{"formula": "Nb3MnS6", "sg": "P6_322, no. 182", "xc": "r²SCAN", "magnetic moment [μB/atom]": 0.4}
{"formula": "Rb4SnO4", "sg": "P-1", "xc": "HSE", "magnetic moment [μB/atom]": 0.0}
{"formula": "GeAs4S8", "sg": "F-43m, no. 216", "xc": "r2SCAN+rVV10", "magnetic moment [μB/atom]": 0.0}
{"formula": "Pd2YSr", "sg": "P4/mmm, no. 123", "xc": "r2SCAN+rVV10", "magnetic moment [μB/atom]": 0.0}
{"formula": "RhFeNb6", "sg": "Pm-3, no. 200", "xc": "r²SCAN", "magnetic moment [μB/atom]": 0.0}
{"formula": "CoDy2Si2", "sg": "C2/m, no. 12", "xc": "r²SCAN", "remark": "4f moments left out; the magnetic order is undecided", "magnetic moment [μB/atom]": 0.0}
{"formula": "CaScPd2", "sg": "P4/mmm", "xc": "r²SCAN", "magnetic moment [μB/atom]": 0.0}
{"formula": "Be2MgP2", "sg": "P-3m1, no. 164", "xc": "r²SCAN", "magnetic moment [μB/atom]": 0.0}
{"formula": "ZrVAl", "sg": "I4/mmm", "xc": "r²SCAN", "magnetic moment [μB/atom]": 0.0}
{"formula": "RbPd4Se2", "sg": "Cmmm", "xc": "r²SCAN", "magnetic moment [μB/atom]": 0.0}
{"formula": "Cr7Ca8TlF40", "sg": "P-1, no. 2", "xc": "r2SCAN+U", "remark": "the magnetic order is undecided", "magnetic moment [μB/atom]": 0.1}
{"formula": "Sc12Cu12Sr11BaSe36", "sg": "Imm2, no. 44", "xc": "r²SCAN", "magnetic moment [μB/atom]": 0.0}
{"formula": "Al2CuAsSe2", "sg": "I-4m2, no. 119", "xc": "HSE06+D3", "magnetic moment [μB/atom]": 0.0}
{"formula": "SnRh4Sb", "sg": "Pmc2_1, no. 26", "xc": "r²SCAN", "magnetic moment [μB/atom]": 0.0}
{"formula": "Ca7SrGe16O40", "sg": "Cm, no. 8", "xc": "r2SCANh", "magnetic moment [μB/atom]": 0.0}
{"formula": "tetragonal spinel NbZnLiO4", "sg": "P4_322, no. 95", "xc": "r2SCAN+rVV10", "magnetic moment [μB/atom]": 0.0}